[G0W0 from r2SCAN] KIn₄P₄F₂₄I (I4, No. 79), gap: G0W0: calculated Eg^dir (G0W0, no excitonic effects) = 6.71 eV
[G0W0 from r2SCAN] Sn₂TiHfO₆ (R3m, No. 160), gap: G0W0: calculated Eg^dir (G0W0, no excitonic effects) = 3.67 eV
[G0W0 from r2SCAN] CaGe(BF4)Cl3 (R-3), gap: G0W0: calculated Eg^dir (G0W0, no excitonic effects) = 6.80 eV
[G0W0 from r2SCAN] KIn₄P₄F₂₄Br (I4, No. 79), gap: G0W0: calculated Eg^dir (G0W0, no excitonic effects) = 7.09 eV
[G0W0 from r2SCAN] TlPO₃ (thallium metaphosphate) (Pnma, No. 62), gap: G0W0: calculated Eg^dir (G0W0, no excitonic effects) = 6.85 eV